Simulation summary

Compound	Symmetry	System	Method	Conduction-band effective mass [m0]
Tl2CdCl4	I4/mmm	on the lattice of Cs2CdCl4	WC	0.45
hexagonal Li₃P	P6₃/mmc, No. 194	-	PBEsol	0.29